Computed values

| Crystal | Symmetry | Theory | Formation enthalpy [eV atom⁻¹] |
|---|---|---|---|
| η-carbide W₄Ni₂C | - | r2SCAN | -0.1 |
| monoclinic Ta₅Nb₄Al | No. 12 | r2SCAN | -0.1 |
| monoclinic La₈RuPd₂C | No. 10 | r2SCAN | -0.3 |
| tetragonal Rb₃Mn₂F₇ | No. 139 | r2SCAN+U | -3.0 |
| ScMg15 | P-6m2 | r2SCAN | 0.0 |
| tetragonal Zr₄Cu₃As₈ | No. 115 | r2SCAN | -0.7 |
| orthorhombic La₆YAg₅ | No. 65 | r2SCAN | -0.2 |
| rhombohedral ErAu₃Al₇ | No. 167 | r2SCAN | -0.6 |
| monoclinic SrMg₃Cu | No. 11 | r2SCAN | 0.0 |
| orthorhombic La₂IrPdGe₄ | No. 38 | r2SCAN | -0.9 |
| monoclinic iron digermanide | No. 12 | r2SCAN | 0.1 |
| tetragonal Ca₂ScPt₃Ge₄ | No. 115 | r2SCAN | -0.8 |
| orthorhombic CsGdCrS₃ | No. 63 | r2SCAN+rVV10 | -1.7 |
| orthorhombic Y₂Ru₂Sn | No. 71 | r2SCAN | -0.5 |
| CeOsGeH2 | Cmcm | r2SCAN | -0.5 |
| orthorhombic HfV₃B₄ | No. 25 | r2SCAN | -0.8 |
| tetragonal La₂MgP₂ | No. 127 | r2SCAN | -1.3 |
| monoclinic U₂W₃Si₄ | No. 14 | r2SCAN | -0.3 |
| tetragonal Fr₂NiF₅ | No. 123 | r2SCAN+U | -2.5 |
| orthorhombic La₃ScAu₂ | No. 72 | r2SCAN | -0.6 |
| tetragonal FeRhIr₂ | No. 139 | r2SCAN | -0.1 |
| triclinic C₂H₁₆N₄O₁₈P₂U₂ | No. 2 | r2SCAN+rVV10 | -1.3 |
| monoclinic RbTlAgBr₆ | No. 5 | r2SCAN+rVV10 | -0.8 |
| monoclinic C₁₅H₁₅F₃O | No. 4 | r2SCAN+rVV10 | -0.3 |